According to DFT-r2SCAN, H at an interstitial site in amorphous In-Ga oxide (In:Ga = 2:1 at. ratio) (model 8 (180 atoms/cell), Fermi level at EC, reservoir ½H₂) (remark: a learned potential made the glass; the activation energy is too high, to judge by measurements) has an E_f + Em (lowest formation energy, long-range migration barrier), q = +1 of 0.01 eV.

According to HSE06 (relaxed in HSE06), O-vacancy defect in amorphous In₂O₃ (model 4 (180 atoms/cell), Fermi level at EC, reservoir ½O₂) (remark: a learned potential made the glass; not checked against measurements) has an E_f + Em (lowest formation energy, long-range migration barrier), q = +2 of 2.09 eV.

At the HISS level, oxygen vacancy in amorphous In–Ga–Zn–O (In:Ga:Zn = 3:2:1) (model 4 (174 atoms/cell), Fermi level at EC, reservoir ½O₂) (remark: a learned potential made the glass; not checked against measurements; corrected for the glass's own relaxation; a lower path may be missing) shows an E_f + Em (lowest formation energy, long-range migration barrier), q = +2 of 4.26 eV.

At the DD-PBE0 level, missing oxygen atom in amorphous In-Zn oxide with an In-to-Zn atomic ratio of 2:1 (model 3 (168 atoms/cell), Fermi level at EC, reservoir ½O₂) (remark: a learned potential made the glass; not checked against measurements; corrected for the glass's own relaxation; a lower path may be missing) shows an E_f + Em (lowest formation energy, long-range migration barrier), q = +2 of 2.97 eV.